| Crystal | Space group | Case | Method | Remark | Computed E_g [eV] |
|---|---|---|---|---|---|
| V2MoMn | F-43m | - | DFT-r2SCAN | - | 0.0 |
| trigonal MgI2 (magnesium iodide) | P3m1 | - | GW (G0W0@r²SCAN) | - | 5.5 |
| tetragonal Ga2Al3As3Sb2(100) | I-4m2 | 8.3 Å film | DFT-r2SCAN | - | 1.0 |
| cubic Y2RuCo(110) | Fm-3m | 9.4 Å film | HSE12s | - | 0.0 |
| monoclinic Ga5AlN3Sb3(010) | Cm | 11.1 Å film | r²SCAN+D3(BJ)+SOC | - | 1.0 |
| CeTeCl | - | (001) film, about 8 Å thick | DFT (LDA) | - | 0.0 |
| Mg2CdHgSe4 | Cm | (010) surface, 10.7 Å film | HISS+SOC | - | 2.7 |
| trigonal CaMg2AsSb | P3m1 | - | DFT-r2SCAN | - | 1.4 |
| Ir2Rh3 | P21/m | (010) surface, 3.8 Å film | HISS+SOC | - | 0.0 |
| tetragonal Ti5AlSn2(101) | I4/mcm | 11.5 Å film | DFT-HSE06 | - | 0.0 |
| Ba2CuP2O8 | C2/m | (001) surface, 6.6 Å film | DFT-PBEsol | not the ground state | 0.5 |
| Nb2Se | P4/nmm | - | DFT-r2SCAN | - | 0.0 |